Computed values

Al1 B5 P6 [Pm, #6] by rev-vdW-DF2 (remark: doubtful) -> mean electron mass 0.31 m_e